First-principles data

Calculations on NH3 on the Ru(10-15) surface at a 2,4-dimethylpentadienyl precoverage of 1.2 nm⁻² (1.69 nm² cell, dmpd: 2,4-dimethylpentadienyl) with rev-vdW-DF2 (remark: this method missed its lab check on clean surfaces; the clean surface's cell may differ in width) yield a shift in adsorption energy vs. the clean surface (positive if weaker) of 0.14 eV.

With rev-vdW-DF2, we obtain for SiH3SiH2* on NbSi2(10-12) (Si-terminated) with 5.2 I per nm² pre-adsorbed (supercell area of 1.53 nm²) (remark: this method missed its lab check on clean surfaces; the layer rearranges into a higher form than its reference, and a lower one may exist; an adsorbed state may be short-lived; the clean surface was searched harder than the layer) a shift in adsorption energy vs. the clean surface (positive if weaker) of 0.70 eV.

Calculations on Si2Cl6* on Mo3Si(110) (Si-terminated) with 14.8 F per nm² pre-adsorbed (supercell area of 1.35 nm²) with r²SCAN+rVV10//rev-vdW-DF2 (remark: the same calculation in rev-vdW-DF2 missed its lab check on clean surfaces; the surface itself rearranges; the layer rearranges into a lower form than its reference; may include a further rebuilding of the surface; it binds differently on the clean surface) yield a shift in adsorption energy vs. the clean surface (positive if weaker) of 0.24 eV.

With optB88-vdW//rev-vdW-DF2, we obtain for MoO2(acac)2 adsorbed on Mo(321) precovered with 5.4 CO per nm² (1.67 nm² cell, acac: acetylacetonate) (remark: the same calculation in rev-vdW-DF2 missed its lab check on clean surfaces; an adsorbed state may be short-lived) a shift in adsorption energy vs. the clean surface (positive if weaker) of 1.93 eV.

Calculations on IrF6 adsorbed on Ir(111) precovered with 5.8 CO per nm² (1.03 nm² cell) with r²SCAN+rVV10//rev-vdW-DF2 (remark: the same calculation in rev-vdW-DF2 missed its lab check on clean surfaces; it binds differently on the clean surface) yield a shift in adsorption energy vs. the clean surface (positive if weaker) of -0.09 eV.

Calculations on Ru(acac)2(CO)2 adsorbed on Al-terminated RuAl(100) precovered with 4.3 C2H5 per nm² (1.61 nm² cell, acac: acetylacetonate) with rev-vdW-DF2 (remark: this method missed its lab check on clean surfaces; it binds differently on the clean surface) yield a shift in adsorption energy vs. the clean surface (positive if weaker) of 2.89 eV.

With rev-vdW-DF2, we obtain for SiH4 adsorbed on Ni/Si-terminated NiSi(111) precovered with 1.9 Me-amd per nm² (1.54 nm² cell, Me-amd: N,N'-dimethylacetamidinate) (remark: this method missed its lab check on clean surfaces; an adsorbed state may be short-lived; the search may have missed a lower arrangement of the layer; the clean surface's cell may differ in width) a shift in adsorption energy vs. the clean surface (positive if weaker) of -0.01 eV.

With optB88-vdW//rev-vdW-DF2, we obtain for SiHCl2 adsorbed on the CH3-precovered, Si-terminated C54-TiSi2(111) surface (10.3 CH3/nm²) (supercell area of 1.36 nm²) (remark: the same calculation in rev-vdW-DF2 missed its lab check on clean surfaces; the surface itself rearranges; includes a transfer of charge that depends on the cell, and is probably overstated; the layer has a lower arrangement that the search missed; may include a further rebuilding of the surface; it binds differently on the clean surface) a shift in adsorption energy vs. the clean surface (positive if weaker) of 1.56 eV.